Simulation summary

Within r²SCAN+rVV10, Sn$_{2}$Te$_{2}$Se (R-3m) is found to have a colour CIELAB (L*) of 69, a colour CIELAB (a*) of 13, a colour CIELAB (b*) of -3 and a colour CIELAB (C*) of 13.